First-principles data

Crystal; Space group; System; Method; Remark; Result
tetragonal magnesium boron nitride; P4/mmm, no. 123; ε_biax = -1.5% in the (001) plane; rMS-RPBEl; -; computed electronic band gap 0.5 eV
PtCo2Pd; P4mm; -; EAM (force field); without LO-TO splitting; top zone-centre optical mode 275 cm⁻¹
CuZn2BS4; I-4; -; HSE; -; "density ρ 4.085 g/cm^3; mean NN distance 2.090 Å; lattice constant a 5.151 Å; c lattice constant 10.21 Å; mean bond length at the Zn site for 4-fold coordination 2.352 Å"
tetragonal Ni2ZnGe; P4/mmm, no. 123; -; GGA-PBEsol; -; "mean density of states in a window of roughly ±0.2 eV centred on EF 0.457 states/eV per atom; mean magnitude of the group velocity on the Fermi surface 5.671 10⁵ m/s; Voigt–Reuss–Hill shear modulus 41.39 GPa; E_VRH 115.2 GPa; elastic tensor component C11 274.2 GPa; elastic tensor component C12 85.78 GPa"